Calculated properties

[transition-state theory with Eckart tunneling on PBE0-D3(BJ)//ωB97X-D3(BJ)] gas-phase reaction HfCpCl3 + cyclo[OSiH2OSiH2] → Hf(OSiH2OSiH2Cl)CpCl2, second reactant: a molecular model of a siloxane ring of two Si; surface modeled: silica (remark: not checked against measurements; overstated, as the saddle lies below the reactants): log10 of the rate constant in cm³ molecule⁻¹ s⁻¹ (100 °C, high-pressure limit) = -10.8, log10 of the rate constant in cm³ molecule⁻¹ s⁻¹ (200 °C, high-pressure limit) = -11.8, log10 of the rate constant in cm³ molecule⁻¹ s⁻¹ (300 °C, high-pressure limit) = -12.4, log10 of the rate constant in cm³ molecule⁻¹ s⁻¹ (400 °C, high-pressure limit) = -12.9
[r²SCAN ΔSCF on r²SCAN+rVV10 geometries] clean RuAl(110), C atom (bonded to H and 2 C, and to Ru of the surface) of intact adsorbed hexafluoroacetylacetone (enol), coverage 1.00 per nm² (remark: not checked against measurements): core-level C 1s binding-energy shift (relative to C bonded to H and 2 C in gaseous Hhfac, after adding the adsorbate-free surface's work function) = -2.82 eV, initial-state part of the C 1s shift (relative to C bonded to H and 2 C in gaseous Hhfac, after adding the adsorbate-free surface's work function) = 0.11 eV, final-state (screening) part of the C 1s shift (relative to C bonded to H and 2 C in gaseous Hhfac, after adding the adsorbate-free surface's work function) = -2.93 eV
[B2GP-PLYP-D3(BJ)//ωB97X-D3(BJ)] electron-impact fragmentation of ReBr5 gas into the cation ReBr4⁺ and the atomic anion Br⁻ (remark: not checked against measurements): thermochemical threshold energy at 0 K = 6.65 eV
[HISS] substitutional nitrogen on the oxygen site with additional hydrogen in the vicinity of the amorphous Al2O3/bixbyite In2O3(001) interface, 2.5 Å into the bixbyite In2O3 from interface 1 (remark: one site in one model; the passivant doesn't stay bonded at the defect; its depth differs with its charge; not checked against measurements): binding energy (positive if bound) relative to a free H atom (charge +1 before and after) = 4.49 eV, binding energy (positive if bound) relative to a free H atom (Fermi level at mid-gap of bixbyite In2O3) = 3.61 eV